DFT (LDA) gives 3C-GeC ((110)-plane biaxial strain: -2.25%) a V/N of 11.3 A^3/atom.

SevenNet-l3i5 (machine-learned potential) gives monoclinic SnGeSi₄O₁₂ [C2] ((001)-plane biaxial strain: -0.8%) a V/N of 14.0 A^3/atom.